| crystal | symmetry | theory | remark | ΔE_mix vs. Immm Pb5S2Se3 and Immm Sn5S2Se3 [meV per atom] |
|---|---|---|---|---|
| Sn3Pb2S2Se3 | Imm2 | PET-OMat-S (machine-learned potential) | doubtful: the cell and its end members may not have kept one structure | 2.861 |
| PbSn4S2Se3 | Imm2 | DFT (r2SCAN) | doubtful: the cell and its end members may not have kept one structure | -2.591 |